DFT results

At the DFT (r2SCAN) level, a gallium-on-arsenic antisite in CuAu-I ordered In0.5Ga0.5As (q = 0, mostly random alloy modeled by alternating In/Ga (001) layers) shows a Bader charge of As (one atom 4.6 Å from the defect's centre) of -0.69 e.
According to PBEsol on r2SCAN geometries, the I2 stacking fault on (0001) in hexagonal Zr (P63/mmc) (εxx = εyy = −2%, with x and y in the plane) (remark: not checked against measurements) has a fault energy of 190 mJ/m².
According to r2SCAN+rVV10, Hf-site La at the (011) head-to-tail 90° domain boundary in ferroelectric Pca21 HfO2 (b–c exchange twin via (a,c,b), q = -1, defect at x = 0.5, y = 0.5, z = 0 in the non-polar parent cell, areal defect density on the wall 1/(74 Å²)) (remark: not checked against measurements; the two domains differ here, though by symmetry they shouldn't; the periodic cell distorts the wall's potential step; uncorrected for its images' field, which can attract the wall) has a size of its energy difference between the two domains of 0.070 eV.
According to r2SCAN+rVV10, one He atom in amorphous SiO2 with one OH group to six Si (modelled as Si36O75H6) (at one cell's lowest site, centred 2.98 Å from the nearest atom of the undisturbed glass, closest contact He to O 2.98 Å) (remark: not checked against measurements; the glass is a bond-switching model) has a solution energy (from the free gas, negative if bound) of -0.04 eV and a zero-point correction to the solution energy of 0.01 eV.
According to LAK on r2SCAN geometries, C2/m β-Ga2O3 with 8.33% Mo-for-Ga substitution (3.2×10²¹ dopants per cm³) (neutral dopant in a periodic supercell, site coordinated by 6 O, undoped r2SCAN lattice parameters, without SOC) (remark: not checked against measurements) has a theoretical mean energy of the majority-spin Mo d level in the gap (above the valence band edge) of 2.52 eV, a theoretical bottom of the majority-spin Mo d level in the gap (above the valence band edge) of 2.14 eV, a theoretical top of the majority-spin Mo d level in the gap (above the valence band edge) of 2.74 eV, a filling of the majority-spin Mo d level in the gap of 100 % and a share on Mo of the majority-spin Mo d level in the gap of 80 %.
According to r2SCAN+rVV10, wurtzite GaN with Mg on 16.7% of the cation sites and Si on 16.7% of the cation sites ((0001) film at -2% biaxial strain, one quasi-random Ga32Mg8Si8N48 cell, single domain) has a clamped-ion piezoelectric constant e33 of -0.78 C/m², an internal-strain part of the piezoelectric constant e33 of 1.42 C/m² and a clamped-ion elastic constant C33 of 498 GPa.
According to PBEsol on r2SCAN geometries, 1/6[11-2](111) slip in cubic ZnS (F-43m) (glide set, εzz = +3% with z normal to the slip plane, energies as enthalpies at the resulting constant σzz) (remark: not checked against measurements) has a unstable stacking fault energy (relaxed only along the normal) of 701 mJ/m² and a fault energy after the whole slip (relaxed only along the normal) of 6.9 mJ/m².
At the B2GP-PLYP-D3(BJ)//ωB97X-D3(BJ) level, gaseous AcOMe (name: methyl acetate) (remark: not checked against measurements; the ion is at best metastable) shows an adiabatic electron affinity (the anion is in loosely held pieces) of -0.28 eV and an anion vertical detachment energy (the anion is in loosely held pieces) of 3.86 eV.